compound  case  theory  lattice parameter along the a axis [Å]  c [Å]  average bond length at the dopant site (12 nearest neighbors) [Å]  change in average atomic volume [%]
D023 hafnium trialuminide  substitutional Zr on the Hf site (ZrHf), 12.5% Zr  PBE  3.998  17.24  2.910  0.217